1. hexagonal Ag1 S6 Ta3 (P-62m, no. 189): r²SCAN, from the optical spectrum plasma energy of the free electrons 2.57 eV
2. tetragonal Mg2 Pt3 Sn3 Zn1 (I-4m2, no. 119): r²SCAN+rVV10, from the optical spectrum plasma energy of the free electrons 7.01 eV
3. cubic Au1 Ga1 (P2_13, no. 198): r²SCAN, from the optical spectrum plasma energy of the free electrons 8.29 eV
4. monoclinic Ir1 P2 Pd6 Pt9 (Cm, no. 8): r²SCAN, from the optical spectrum plasma energy of the free electrons 2.64 eV
5. orthorhombic Mo11 V1 (Immm, no. 71), wavelength: 633, thickness: 10: r²SCAN, from the optical spectrum plasma energy of the free electrons 7.75 eV
6. HfRhGa (P-62m): r²SCAN, from the optical spectrum plasma energy of the free electrons 3.34 eV
7. rhombohedral Au1 Cd5 Li2 Mg2 (R-3m, no. 166): r²SCAN, from the optical spectrum plasma energy of the free electrons 7.11 eV
8. L12 LuGa3: r²SCAN, from the optical spectrum plasma energy of the free electrons 7.45 eV